formula  symmetry  system  functional  near-Fermi-level density of states (DOS, window half-width ≈ 0.2 eV) [states/eV per atom]  strain energy [meV per atom]  mean biaxial stress (tension positive) [GPa]
Al2Ti  Cmmm  -3% (100) biaxial strain, out-of-plane dimension fixed  r2SCAN+D3(BJ)-ATM  0.396  27.48  -10.11